| Formula | Symmetry | Method | Result |
|---|---|---|---|
| cubic Ba$_{2}$NdIrO$_{6}$ | #225 | r²SCAN | 5p orbital population per Ba atom (occupied states) 5.9; mean energy of the filled barium 5p states measured from the Fermi level -12.66 eV; 5d orbital population per Nd atom (occupied states) 1.4; mean energy of the filled neodymium 5d states measured from the Fermi level -3.88 eV; 5d orbital population per Ir atom (occupied states) 6.3; mean energy of the filled iridium 5d states measured from the Fermi level -4.69 eV |
| tetragonal K$_{3}$Zn$_{2}$Cl$_{2}$F$_{5}$ | #139 | r²SCAN | 2p orbital population per F atom (occupied states) 5.8; F 2p-band center vs. VBM (occupied states) -2.47 eV |
| triclinic RhPd$_{3}$Pt$_{8}$ | #1 | r²SCAN | 4d orbital population per Rh atom (occupied states) 8.1; mean energy of the filled rhodium 4d states measured from the Fermi level -2.68 eV; 4d orbital population per Pd atom (occupied states) 9.2; mean energy of the filled palladium 4d states measured from the Fermi level -2.91 eV; 5d orbital population per Pt atom (occupied states) 8.9; mean energy of the filled platinum 5d states measured from the Fermi level -3.35 eV |
| CsAg2CeF8 | I422, #97 | r²SCAN | 5p orbital population per Cs atom (occupied states) 6.0; mean energy of the filled cesium 5p states measured from the Fermi level -6.10 eV; 4d orbital population per Ag atom (occupied states) 9.5; mean energy of the filled silver 4d states measured from the Fermi level -2.27 eV; 5d orbital population per Ce atom (occupied states) 1.1; mean energy of the filled cerium 5d states measured from the Fermi level -4.57 eV |
| La3Pt2Sn4 | C2/m | r²SCAN | 5s orbital population per Sn atom (occupied states) 1.3; mean energy of the filled tin 5s states measured from the Fermi level -7.53 eV; 5p orbital population per Sn atom (occupied states) 2.8; mean energy of the filled tin 5p states measured from the Fermi level -2.41 eV |
| CuZrTiS4 | Imma | r²SCAN | 3d orbital population per Cu atom (occupied states) 9.7; mean energy of the filled copper 3d states measured from the Fermi level -2.59 eV; 4d orbital population per Zr atom (occupied states) 2.7; 3d orbital population per Ti atom (occupied states) 2.7; mean energy of the filled titanium 3d states measured from the Fermi level -3.12 eV; 3p orbital population per S atom (occupied states) 4.7 |
| hexagonal Mg$_{2}$Ni$_{3}$O$_{8}$ | #186 | r²SCAN+U | 3d orbital population per Ni atom (occupied states) 7.9; Ni 3d-band center vs. VBM (occupied states) -4.23 eV; 2p orbital population per O atom (occupied states) 5.0; O 2p-band center vs. VBM (occupied states) -3.25 eV |
| C12H15Cl3NO5P | P21 | r²SCAN+rVV10 | 2p orbital population per C atom (occupied states) 2.7; C 2p-band center vs. VBM (occupied states) -4.74 eV; 1s orbital population per H atom (occupied states) 0.7; H 1s-band center vs. VBM (occupied states) -4.90 eV; 3p orbital population per P atom (occupied states) 1.2; P 3p-band center vs. VBM (occupied states) -5.70 eV |